First-principles data

GdRe₄GeSi (P2/m, No. 10) | r2SCAN | largest local moment 7.05 μ_B | magnetization 0.00 T | absolute DOS spin polarization at E_F 0.0 % | ferromagnetic stabilization energy relative to the lowest competing magnetic order -2 meV per magnetic atom